At the r²SCAN level, Hf₃Zr₆N [Cmc2₁, orthorhombic] shows a net moment of 0.00 μB per atom.